MgScAu₂ intermetallic (P4/mmm, tetragonal)
functional: rSCAN
remark: doubtful: it includes the strain energy of another functional's geometry
total energy with respect to the Fm3̄m structure: 28.06 meV/atom

Hg2SiGeTe2 (Pm)
functional: r2SCAN+rVV10
V/N: 26 Å3/atom

Rb₂GeF₂Cl₄ (C2/m, monoclinic)
functional: PET-MAD-S 1.6 (machine-learned potential)
remark: without LO-TO splitting
highest optical phonon frequency at Γ: 586 cm⁻¹

NbRu2Pt (P4/mmm)
functional: HSE06
calculated energy gap: 0.0 eV

TiMnTe₄ (titanium manganese telluride) (P3̄m1, trigonal), +0.75% shear strain between [11-20] and [0001]
functional: HSE06
total magnetic moment per atom: 0.5 μ_B/atom

Cu4Ag (C2/m)
functional: PET-OMat-S (machine-learned potential)
maximum phonon frequency at Γ (simulation cell): 231.5 cm⁻¹

WMoPtAl intermetallic (F4̄3m, cubic)
functional: BEEF-vdW
D(E) averaged from about 0.2 eV below to about 0.2 eV above EF: 0.795 states/eV per atom
average band velocity magnitude at EF: 3.314 10⁵ m/s

In2GaTe3 (P-3m1), -2% biaxial strain in the (0001) plane
functional: PET-MAD-S 1.6 (machine-learned potential)
V/N: 28 Å3/atom

Y₂HfN₃ (yttrium hafnium nitride) (C2/m, monoclinic)
functional: optB88-vdW
D(E) averaged from about 0.4 eV below to about 0.4 eV above EF: 0.186 states/eV per atom

In2Al2NSb3 (P3m1)
functional: PBEsol
Debye temperature from elastic constants: 224.1 K

PtCoO₂ delafossite, +2.4% biaxial strain in the (0001) plane
functional: PBEsol
V/N: 10 Å3/atom

NbPt₄ intermetallic (I4/m, tetragonal)
functional: PBEsol
V/N: 15 Å3/atom

AsB₃O₆ (C2, monoclinic)
functional: PBEsol
B0: 54 GPa

barium aluminum tantalate (Ba₂AlTaO₆) (Fm3̄m, cubic)
functional: SevenNet-l3i5 (machine-learned potential)
Hill shear modulus: 89.89 GPa
Hill Young's modulus EH: 227.9 GPa
c11: 239.3 GPa
c12: 125.8 GPa
c44: 122.4 GPa
Hill-averaged Poisson ratio: 0.268

IrNi₂MgB (iridium nickel magnesium boride) (P4/mmm, tetragonal)
functional: PET-OMat-S (machine-learned potential)
c44: 64.69 GPa
Hill-averaged Poisson ratio: 0.292
polycrystalline P-wave velocity: 5.583 km/s
isotropic aggregate VS: 3.028 km/s
Debye temperature from elastic constants: 435.5 K

Ca₂LaNbO₆ (calcium lanthanum niobium oxide) (R3, rhombohedral), +1% biaxial strain in the (0001) plane
functional: r²SCAN
low-frequency dielectric constant: 22
experiment: unstrained Ca2LaNbO6 (P21/c): static permittivity = 23 (ceramic, at microwave frequency)